Calculated properties

[optB86b-vdW] bilayer of α-In2Se3-type Al2Se3 (fourfold side down) on α-In2Se3-type Al2Se3 (fourfold side up) midway between AcBbA BcCaB and AcBbA CaAbC stacking, stacking order: bottom → top, anions: uppercase (remark: not checked against measurements; sensitive to the choice of valence shells): energy referenced to the AcBbA BcCaB stacking sequence = 14.12 meV per unit cell, van der Waals gap (distance between facing atomic planes) = 3.398 Å
[r²SCAN+rVV10] (2×1)-reconstructed Ge(100) surface with each dimer atom capped by a single H, etch step (*Ge)Ge(OH)3 + HF(g) → *GeH + GeF(OH)3(g) (HF breaking the last Ge-Ge back bond; once the site has reacted with 2 H2O), 1.28 nm² surface cell (remark: not checked against measurements; may include the relief of strain in an etched pit): reaction energy from separated reactants to separated products = 0.01 eV, reaction energy from separated reactants to adsorbed products = -0.47 eV, desorption energy E_des of the volatile product = 0.47 eV
[rev-vdW-DF2 with HSE06 band edges] ordered Ga0.75Al0.25P (P-43m, #215), point defect Ba(Al), atomically ordered alloy, each species in equilibrium with its pure elemental phase (remark: not converged with the cell's size; not checked against measurements): formation energy with the Fermi level at midgap = 2.76 eV, most stable charge state with the Fermi level at midgap = -1 e
[ωB97X-D3(BJ)] gas-phase protonolysis TS for InClI2 + HI → InI3 + HCl, via the spin-singlet route: abs(ν_imag) = 485 cm⁻¹, net Hirshfeld charge on the first reactant moiety = -0.10 e
[harmonic transition-state theory on RPBE//rev-vdW-DF2] CHCHCCCHCHCCH* fragmentation step giving CHCCHCHCC* + C2H2* on an Rh(100) slab: log10 of the forward rate constant in s⁻¹ at 200 °C = 2.9, log10 of the forward rate constant in s⁻¹ at 300 °C = 4.7, log10 of the forward rate constant in s⁻¹ at 400 °C = 6.0, log10 of the reverse rate constant in s⁻¹ at 300 °C, per site at unit coverages = 1.1
[DFT-r2SCAN] Ti substitution for Hf at the (110) twin boundary in m-HfO2, most stable site, charge 0, one solute atom per 1.15 nm²: minimum Ti-O distance from the solute = 1.85 Å, Bader charge on the Ti solute atom = 2.34 e, Voronoi cell volume of the Ti solute = 8.7 Å³
[DFT-r2SCAN] amorphous In-Ga-Zn oxide (In:Ga:Zn = 3:2:1), Ga atom (bonded to 5 O; 2.69 Å from the defect) at interstitial H (charge +1; as a hydroxyl; nearest metals Ga at 2.4 Å, In at 2.6 Å, Ga at 2.7 Å, Ga at 2.7 Å and In at 3.2 Å) (remark: not checked against measurements; a learned potential made the glass; without the cell's charged background, about 0.2 eV higher per unit of positive charge; with the core hole its sign may differ): Ga 1s binding energy shift without final-state effects, relative to the Ga average in the defect-free film = -0.07 eV, change in the atom's initial-state Ga 1s binding energy on introducing the defect = 0.17 eV
[DD-r²SCAN] beta-Ga2O3 (C2/m, #12), point defect K(Ga), 6-fold O-coordinated Ga site, mean distance 2.00 Å, total magnetic moment 1 μB for q = -1 and 0 μB for q = -2 (remark: one charge is never the lowest (negative U); the host also self-traps holes; such values missed their lab check): photoluminescence linewidth at 0 K for recombination of a valence-band hole with the defect in charge state -2 = 0.54 eV
[DFT-r2SCAN] ordered Hf0.5Zr0.5O2 (Pc, #7), nearest-neighbor Al(Hf)–Sr(Hf) pair, polar orthorhombic phase, alternating Hf/Zr (001) layers, charge state -3 (remark: such values missed their lab check, which had only other elements): initial-state ΔBE(Zr 3d) vs. defect-free crystal (single atom at r = 4.9 Å from defect center) = -0.64 eV
[r²SCAN+rVV10] N/Mo(211) with 6.2 N atoms nm⁻² adsorbed on the originally clean surface, reaction 1/2 N2(g) → N(surface), 0.97 nm² surface cell (remark: this method missed its lab check; r2SCAN+rVV10's magnetism here may be an artefact): mean ΔE_rxn from zero up to this coverage = -1.70 eV, interval-averaged reaction energy (coverage from 4.1/nm² to the current coverage) = -1.73 eV
[HSE06 on r²SCAN geometries] amorphous In-Ga-Zn-O (In:Ga:Zn = 5:1:3), Ga atom (with a share of the trapped electrons; neighbours O at 1.87, 1.88 and 1.93 Å; nearest metal Zn at 2.46 Å; 1.42 Å from the defect) at an O vacancy (charge 0; the missing O was bonded to 1 In, 1 Ga and 1 Zn; nearest metals Ga at 1.4 Å, Zn at 1.6 Å, In at 2.1 Å, Zn at 3.3 Å and Zn at 3.4 Å) (remark: such values missed their lab check; a learned potential made the glass): ⁷¹Ga NMR quadrupolar coupling parameter C_Q = 16.7 MHz, quadrupolar asymmetry parameter ηQ = 0.74
[B2GP-PLYP-D3(BJ)//ωB97X-D3(BJ)] gas-phase dissociative electron attachment e⁻ + Mo(acac)3 → Mo(acac)2 + acac⁻, acac: acetylacetonato (remark: not checked against measurements): thermochemical threshold Eth(0 K) = 1.43 eV
[LAK on r²SCAN geometries] amorphous In-Zn oxide (In:Zn = 1:5), Zn atom (bonded to 4 O; 3.89 Å from the defect) at two interstitial H from a split H2 (charge 0; as one H on metal and a hydroxyl; the metals nearest to either H are Zn at 1.6 Å, Zn at 2.4 Å, Zn at 2.5 Å, In at 2.6 Å and In at 2.7 Å) (remark: such values missed their lab check; a learned potential made the glass; includes a lasting rearrangement of the glass; the sign means little, as η is near 1): C_Q (e²qQ/h) of ⁶⁷Zn = 12.6 MHz
[DFT-r2SCAN] TiAl (P4/mmm, #123), free-standing 1.85 nm thick (111) film, hkl and uvw in the 4-atom cell basis, number of atomic layers = 8, temperature 300 K, transport direction [1-10] (remark: not checked against measurements; a lower magnetic state may have been missed; magnetic here, unlike the bulk, perhaps spuriously; functionals differ widely on its moments): width-normalized ballistic conductance at ΔEF = -0.2 eV = 12.1 G₀/nm, width-normalized ballistic conductance at ΔEF = -0.1 eV = 10.7 G₀/nm, width-normalized ballistic conductance at ΔEF = +0.1 eV = 9.73 G₀/nm, width-normalized ballistic conductance at ΔEF = +0.2 eV = 10.3 G₀/nm
[PBEsol on r²SCAN geometries] interstitial Au in amorphous Ru50Ti50, seeded in the largest open-volume sites and relaxed, site-averaged (remark: the same calculation in r2SCAN missed its lab check; a learned potential made the glass; other atoms move most in some hops; single hops understate the barrier to diffusion): Em of the easiest single hop = 1.26 eV
[binary-encounter-Bethe (BEB) theory on G0W0 levels//ωB97X-D3(BJ)] gaseous RhCp(NCMe), name: (acetonitrile)(cyclopentadienyl)rhodium (remark: not checked against measurements): electron-impact total ionization cross section (TICS) at 8 eV = 0.0933 Å², electron-impact total ionization cross section (TICS) at 10 eV = 1.12 Å², electron-impact total ionization cross section (TICS) at 12 eV = 2.63 Å², electron-impact total ionization cross section (TICS) at 15 eV = 5.48 Å², electron-impact total ionization cross section (TICS) at 20 eV = 11.0 Å², electron-impact total ionization cross section (TICS) at 30 eV = 18.6 Å²